Simulation summary

substitutional S on the Al site of the Σ9(221)[1-10] symmetric tilt grain boundary in CsCl-type RuAl, with 1.25 solute atoms per square nanometre; DFT-PBEsol (remark: not checked against measurements); segregation energy relative to the equivalent site in bulk RuAl (negative if bound), most stable site -0.81 eV